DFT results

Within HSE06, ZrSb2 [Pnnm] (r2SCAN structure, axes c < a < b) is found to have a mean Fermi velocity of 4.65 ×10⁵ m/s.
IrZr2 [I4/mcm, #140] (r2SCAN structure) was studied in PBEsol (remark: the lattice has imaginary phonons at 295 K in one or more functionals), where its mean Fermi velocity equals 3.04 ×10⁵ m/s.
C2CoY [Amm2, #38] (r2SCAN structure, axes a < b < c) was studied in r2SCAN+SOC, where its mean Fermi velocity equals 2.64 ×10⁵ m/s.
Within LAK, α-CTa2 (r2SCAN structure) is found to have a mean Fermi velocity of 7.16 ×10⁵ m/s.
Within PBEsol, Al5Br2La4 [Cmmm, #65] (r2SCAN structure, axes c < a < b) is found to have a mean Fermi velocity of 3.00 ×10⁵ m/s.
L10 CdPd (r2SCAN structure) was studied in LAK, where its mean Fermi velocity equals 12.5 ×10⁵ m/s.
Within HSE06, Mg3Pd [P63/mmc, #194] (r2SCAN structure) is found to have a mean Fermi velocity of 10.4 ×10⁵ m/s.
Within r2SCAN+SOC, CaGaGe [P63/mmc, #194] (r2SCAN structure) is found to have a mean Fermi velocity of 4.68 ×10⁵ m/s.
Within r2SCAN, AlSb3Zr5 [P63/mcm, #193] (r2SCAN structure) is found to have a mean Fermi velocity of 3.37 ×10⁵ m/s.
Within PBEsol, Ni4B3 [C2/c] (r2SCAN structure, axes b < a < c) is found to have a mean Fermi velocity of 2.87 ×10⁵ m/s.
PtSbSe [P213, #198] (r2SCAN structure) was studied in PBEsol, where its mean Fermi velocity equals 4.84 ×10⁵ m/s.
Within r2SCAN+SOC, CsHg2 [Imma] (r2SCAN structure, axes a < b < c) is found to have a mean Fermi velocity of 4.09 ×10⁵ m/s.
Within PBEsol, OTi6 [P-31m, #162] (r2SCAN structure) is found to have a mean Fermi velocity of 2.47 ×10⁵ m/s.
CuHfSi [Pnma, #62] (r2SCAN structure, axes b < a < c) was studied in r2SCAN, where its mean Fermi velocity equals 4.20 ×10⁵ m/s.
Within r2SCAN, SrPdIn2 [Cmcm] (r2SCAN structure, axes a < c < b) is found to have a mean Fermi velocity of 7.22 ×10⁵ m/s.
Au4Ca3 [R-3, #148] (r2SCAN structure) was studied in HSE06, where its mean Fermi velocity equals 6.71 ×10⁵ m/s.